Simulation summary

With r2SCAN, we obtain for In7AlSb8 [Amm2] a lattice parameter a of 9.205 Å, a b-axis lattice constant of 9.209 Å and a cell parameter along the c axis of 12.98 Å. Calculations on Se replacing Br (SeBr) in a sheet of CdMn2Br6 (1/24 substitution) with r2SCAN yield a substitution energy of 1.9 eV. Calculations on a neutral Rh-on-Sc antisite in ScRhNiZn [F-43m] (32-atom cell, from the pure elements) with HSE06 (remark: doubtful: it includes the strain energy of another functional's geometry) yield a formation enthalpy of 2.3 eV. With r2SCAN, we obtain for Cr replacing Ge (CrGe) in Y5Ge3 [P63/mcm] (1/12 substitution) a substitution energy of 3.6 eV. Calculations on ordered Ga2P0.5Sb0.5Bi [P-42m] with r2SCAN yield a bulk modulus B of 53 GPa. With r2SCAN, we obtain for SrCaSi(1 1 0) [F-43m] (film thickness 7.8 Å) a specific surface energy of 0.7 J/m². Calculations on a neutral vacant Sc site (VSc) (site 2 of 3) in MgSc5Pt4 [P4/mmm] (40-site supercell, all Δμ = 0 relative to the elemental phases) with vdW-DF2 (remark: doubtful: it includes the strain energy of another functional's geometry) yield a formation enthalpy of 1.3 eV. With LDA, we obtain for a neutral vacant Sb site (VSb) (site 2 of 3) in Cu11Sb3 [Pm] (supercell of 28 atoms, under copper-rich conditions) (remark: doubtful: it includes the strain energy of another functional's geometry) a formation enthalpy of 2.4 eV.